bare Co(0001), Mo atom (in ClMoO2; bonded to 2 O and Cl, and to Co of the surface) of the adsorbed product of the step MoO2Cl2 → MoO2Cl* + Cl*, coverage 1.19 per nm² / r²SCAN ΔSCF on r²SCAN+rVV10 geometries (remark: its lab check passed, but had no case like this; its calibration, in a metal, may not carry over; the product may have lower forms; less sure for a transition metal in a compound) / core-level Mo 3d5/2 binding energy (from the Fermi level, calibrated to one measured line): 229.28 eV
non-crystalline HfO2 carrying 6.7 fluorine atoms per nm² of surface, Mo atom (bonded to 6 F, and to O of the surface) of intact adsorbed MoF6, surface coverage 0.84 nm⁻² / HSE06 ΔSCF on r²SCAN+rVV10 geometries (remark: its lab check passed, but had no case like this; one small patch, and a learned potential made the glass; the surface is metastable, as it has a lower form; its calibration, in a metal, may not carry over; a bond of the surface opens; less sure, as electrons probably drifted into a level that the hole pulls down; functionals disagree widely; less sure for a transition metal in a compound) / core-level Mo 3d5/2 binding energy (from the vacuum level of the adsorbate-free surface, calibrated to one measured line): 241.25 eV
OH-terminated m-ZrO2(-111) (4.5 bridging OH nm⁻²), Mo atom (bonded to O and 4 Cl, and to 2 O of the surface) of intact adsorbed MoOCl4, surface coverage 0.75 nm⁻² / HSE06 ΔSCF on r²SCAN+rVV10 geometries (remark: its lab check passed, but had no case like this; its calibration, in a metal, may not carry over; a bond of the surface opens; less sure, as electrons probably drifted into a level that the hole pulls down; functionals disagree widely; less sure for a transition metal in a compound) / core-level Mo 3d5/2 binding energy (from the vacuum level of the adsorbate-free surface, calibrated to one measured line): 238.31 eV
clean Mo(110), surface Mo atom (bonded to 10 Mo, and to Si of the adsorbate; level with the adsorbate-free surface's top heavy atom) beside reacted SiMeCl3 (split into CH3Si (on Mo) and 3 × Cl (on Mo)), surface coverage 0.89 nm⁻² / RPBE ΔSCF on r²SCAN+rVV10 geometries (remark: its lab check passed, but had no case like this; other products may be lower) / core-level Mo 3d5/2 binding energy (from the Fermi level, calibrated to one measured line): 227.60 eV / core-level Mo 3d5/2 binding-energy shift (relative to the substrate's own line): -0.29 eV
Mo(110)/a-Al2O3/Mo(110) stack with 6.2 extra O atoms per nm², Mo atom (bonded to 1 O at 2.06 Å and 9 Mo at 2.59 to 3.24 Å; 4.3 Å from the defect's centre; in the electrode's outer plane) at N on O's site (1.0 Å outside the electrode's outer plane) in a stack / LAK ΔSCF on r²SCAN geometries (remark: atoms' shifts narrowly missed their lab check; one small model of the interface; the stack has a lower, rebuilt form; includes a wider rearrangement of the stack; atoms move off their sites) / core-level Mo 3d5/2 binding energy (from the Fermi level, calibrated to one measured line): 228.02 eV / core-level Mo 3d binding-energy shift (relative to the mean line inside the electrode without the defect): -0.10 eV
clean Pt(111), Mo atom (in F5Mo; bonded to 5 F, and to Pt of the surface) of the adsorbed product of the step MoF6 → MoF5* + F*, surface coverage 0.94 nm⁻² / RPBE ΔSCF on r²SCAN+rVV10 geometries (remark: its lab check passed, but had no case like this; the program warned about the relaxation's electronic state; its calibration, in a metal, may not carry over; the product may have lower forms; less sure for a transition metal in a compound) / core-level Mo 3d5/2 binding energy (from the Fermi level, calibrated to one measured line): 231.02 eV